Simulation summary

Zr6AgIn in Pm-3 by HSE12 -> mean atomic volume 22 Å³ per atom
PtNiIrAl<sub>3</sub> in P4mm by DFT-PBEsol -> mean atomic volume 13 Å³ per atom
AgGaGeSe<sub>4</sub> in I-4, -1.2% uniaxial deformation along [100] by PET-OMat-S (machine-learned potential) -> mean atomic volume 26 Å³ per atom
Co<sub>2</sub>Al<sub>2</sub>Si in P-3m1, -2% uniaxial deformation along [0001] by vdW-DF3-opt2 -> mean atomic volume 13 Å³ per atom